Bis(cyclopentadienyl)cobalt adsorbed on a full inhibitor layer of bis(dimethylamino)dimethylsilane (bound by SiMe2(NMe2)2 + H* → SiC4H12N* + C2H7N; 2.1 per nm²), less one molecule per cell, on amorphous SiO2 surface bearing 4.1 OH groups per nm² (1.45 nm² cell) was studied in r2SCAN+rVV10 (remark: one patch of a glass that a learned potential made; the reference layer relaxed to a lower form; the slab has a lower form), where its shortest distance from the molecule's H to the surface's O equals 2.38 Å, its vertical distance of the precursor's Co above the undisturbed layer's highest heavy atom equals -0.3 Å and its net molecular charge in the adsorbed state (Bader partitioning) equals 0.01 e.